{"compound": "V5Al2", "space_group": "C2/m, #12", "method": "OFR2", "density of states within about 0.2 eV of the Fermi energy [states/eV per atom]": 1.104}